When a surface Cu atom (bonded to 9 Cu, and to C of the adsorbate; 0.1 Å above the adsorbate-free surface's top heavy atom) beside intact adsorbed CF3 on clean (111) surface of copper (adsorbed at an areal density of 1.14/nm²) is calculated with r2SCAN on r2SCAN+rVV10 geometries, the Bader charge on Cu in the ground state is 0.10 e and the Cu Bader charge (core-hole state, incl. hole charge) is 0.59 e.